First-principles data

formula, space group, method, result, observed
ZnInGeN3, P21, DFT-r2SCAN, ρ 6.44 g/cm^3; decomposition energy (negative if stable) 46 meV atom⁻¹; energy of cohesion 3.90 eV per atom, -
AgZn2InS4 (silver zinc indium sulfide), P-3m1, r2SCAN+rVV10, ρ 4.90 g/cm^3; decomposition energy (negative if stable) 19 meV atom⁻¹; energy of cohesion 3.43 eV per atom, -
LaNbSe4 (lanthanum niobium selenide), C2/c, r2SCAN+rVV10, ρ 5.72 g/cm^3; decomposition energy (negative if stable) 147 meV atom⁻¹; energy of cohesion 5.01 eV per atom, -
Bi2MnSnS6 (bismuth manganese tin sulfide), Pc, r2SCAN+rVV10, ρ 5.84 g/cm^3; decomposition energy (negative if stable) 32 meV atom⁻¹; energy of cohesion 3.62 eV per atom, -
CaTi4O9, P4/n, DFT-r2SCAN, ρ 3.66 g/cm^3; decomposition energy (negative if stable) 114 meV atom⁻¹; energy of cohesion 6.57 eV per atom, -
CuIn2WO4 (copper indium tungsten oxide), P1, DFT-r2SCAN, ρ 8.34 g/cm^3; decomposition energy (negative if stable) 101 meV atom⁻¹; energy of cohesion 4.98 eV per atom; total DOS at the Fermi energy 0.24 per eV per atom, -
RhSb2 (rhodium antimonide), Pnnm, r2SCAN+rVV10, ρ 8.72 g/cm^3; energy of cohesion 4.29 eV per atom; total DOS at the Fermi energy 0.222 per eV per atom, RhSb2 (P21/c): density = 9 g/cm³ (X-ray)
marcasite FeTe2, Pnnm, DFT-r2SCAN, ρ 8.12 g/cm^3; decomposition energy (negative if stable) 25 meV atom⁻¹; energy of cohesion 3.13 eV per atom, "density = 8.094 g/cm³ (frohbergite, X-ray), cohesive energy = 3.02 eV per atom (atomization enthalpy at 298 K, from formation enthalpy)"
V4MnNiIrSn, R-3m, DFT-r2SCAN, ρ 9.18 g/cm^3; decomposition energy (negative if stable) 103 meV atom⁻¹; energy of cohesion 4.91 eV per atom; total DOS at the Fermi energy 0.50 per eV per atom, -
CaAuAs (calcium gold arsenide), P63/mmc, DFT-r2SCAN, ρ 7.72 g/cm^3; decomposition energy (negative if stable) -122 meV atom⁻¹; energy of cohesion 3.78 eV per atom; total DOS at the Fermi energy 0.03 per eV per atom, -
GaP3N6, P1, r2SCAN+rVV10, ρ 3.81 g/cm^3; decomposition energy (negative if stable) -49 meV atom⁻¹; energy of cohesion 4.81 eV per atom, -
PtRh2Se5 (platinum rhodium selenide), P21/c, r2SCAN+rVV10, ρ 8.67 g/cm^3; decomposition energy (negative if stable) 106 meV atom⁻¹; energy of cohesion 4.30 eV per atom; total DOS at the Fermi energy 0.34 per eV per atom, -